transition-state theory on rev-vdW-DF2//r2SCAN+rVV10 (no better than guessing on published processes) run on bare Ru(0001) versus methylated amorphous SiO2 (a model of SiOCH), with 2.8 Si-CH3 and 1.4 OH per nm², initial uptake of bis(2,4-dimethylpentadienyl)ruthenium after the inhibitor (dimethylamino)trimethylsilane (100 Pa; a layer with a one-molecule gap in each cell wherever it stays, which leaves SiOCH with none), partial pressure of the precursor: 10 Pa (remark: this method missed its lab check on sticking probabilities; first steps on ideal surfaces, not a film's selectivity; one patch of a glass that a learned potential made; the slab may have a lower form; this approach missed its lab check on selectivity; uptake on Ru(0001) may be too high; uptake on SiOCH may be too low) finished: log10 of the uptake rate on Ru(0001) over that on SiOCH (150 °C) = 11.5, log10 of the uptake rate on Ru(0001) over that on SiOCH (250 °C) = 10.2, log10 of the uptake rate on Ru(0001) over that on SiOCH (350 °C) = 9.3